- diffusion of the Ni self-interstitial along the coincidence interface of Si-terminated NiSi2(111) with Si-terminated 3C-SiC(111), matched at 9:13 surface cells, rotated by 13.9°, SiC strained by 2.9% and 2.9%: RPBE (remark: the same calculation in r2SCAN missed its lab check; an idealized interface; the defect's lowest form includes an antisite, and might come apart) segregation energy from the same defect in bulk NiSi2 (negative if bound) -1.54 eV
- diffusion of the Si vacancy along the Σ5 (210)[001] symmetric tilt grain boundary in fluorite NiSi2: DFT (PBEsol) (remark: not checked against measurements) segregation energy from the same defect in bulk NiSi2 (negative if bound) -0.04 eV